First-principles data

Pt2HfS3Se3 in P3m1; r2SCAN+D3(BJ); energy of formation: -0.83 eV/atom
Cu5Al in F-43m; r2SCAN+SOC; energy of formation: 0.02 eV/atom
Ag2SrS2 in I4_1/amd, -1% uniaxial deformation along [110]; r2SCAN; computed smallest direct gap: 2.443 eV
Mg2H2O3 in P-3m1, uniaxial [11-20] strain of -3%, laterally clamped; r2SCAN+D3(BJ); energy relative to the unstrained cell: 5.628 meV/atom; uniaxial stress, positive in tension: -7.475 GPa
Sn3C5 in P-43m; HSE06; volume: 12.7 Å³/atom
Al2InCu3 in P4/mmm; r2SCAN; density of states within about 0.2 eV of the Fermi level: 0.270 states/eV per atom; Drude plasma energy (mean over directions): 7.025 eV; Drude plasma energy (in the basal plane): 7.255 eV; Drude plasma energy (along c): 6.540 eV; resistivity times mean free path, ρλ (mean over directions): 10.25 10⁻¹⁶ Ω m²; resistivity times mean free path, ρλ (in the basal plane): 9.680 10⁻¹⁶ Ω m²
ordered Ga2Se0.5S1.5Te in Cm; r2SCAN; density: 4.391 g/cm³; mean distance to the nearest neighbour: 2.369 Å; lattice constant a: 12.47 Å; lattice constant b: 7.201 Å; lattice constant c: 7.179 Å; β of the conventional cell: 123.7 °
HfZnCu2S4 in I-42m, +1.6% (001) biaxial strain, out-of-plane dimension fixed; r2SCAN; mean distance to the nearest neighbour: 2.351 Å; shortest distance from S to its first shell of neighbours: 2.337 Å; longest distance from S to its first shell of neighbours: 2.423 Å
In2Al3PAs4 in I-4m2, +1.2% shear strain between [001] and [100]; PET-MAD-S 1.6 (machine-learned potential); energy relative to the unstrained cell: 0.508 meV/atom; shear stress: 0.553 GPa
IrNiSn4 in R-3m; PET-OMat-S (machine-learned potential); shear modulus (Hill average): 29.24 GPa; Young's modulus (Hill average): 79.06 GPa; elastic constant C11: 122.9 GPa; elastic constant C12: 71.06 GPa; elastic constant C13: 72.39 GPa; elastic constant C33: 124.5 GPa
GaAl3As2BiSb in Cm; WC; volume: 27.0 Å³/atom
Al2YCu3O6 in C2/m; HSE06; energy of formation: -2.26 eV/atom
MgHg3SeTe3 in R3m; PBEsol; bulk modulus: 42 GPa
ordered Hf0.5Ti0.5Zn in Fm-3m; LDA; volume: 15.6 Å³/atom
Cu4NiCo in P4/mmm; TM; net moment: 0.27 μB/atom
Nb2SrPb3O9 in P-3m1; PBEsol (remark: without LO-TO splitting); top optical phonon: 845 cm-1
PbIrNb in F-43m; MACE-MPA-0 (machine-learned potential); energy of formation: -0.09 eV/atom
HfNi2As2 in P-3m1; LDA; density of states within about 0.2 eV of the Fermi level: 0.587 states/eV per atom
SeS2 in C2; MACE-MPA-0+D3(BJ) (machine-learned potential) (remark: doubtful: it relaxed to a cell whose proportions differ from the given one's by over 8%); volume: 27.2 Å³/atom
SnMg in P-6m2; HSE06; density of states within about 0.2 eV of the Fermi level: 0.411 states/eV per atom
cubic Laves phase Cr2Nb; r2SCAN; density: 7.914 g/cm³; mean distance to the nearest neighbour: 2.585 Å; lattice constant a: 6.914 Å; mean distance from the Nb site to its 16 nearest neighbours: 2.898 Å; vs experimental value: density = 7.76 g/cm³, a = 6.99 Å (MgCu2 type)
PdTiSi in F-43m; r2SCAN; computed band gap: 0.88 eV
Ru2SrGeP in I4mm; HSE06; energy of formation: -0.85 eV/atom
GaMo4GeC2 in P-6m2; r2SCAN; density: 8.600 g/cm³; mean distance to the nearest neighbour: 2.269 Å; lattice constant a: 3.104 Å; lattice constant c: 12.73 Å; mean distance from the Mo site to its 3 nearest neighbours: 2.121 Å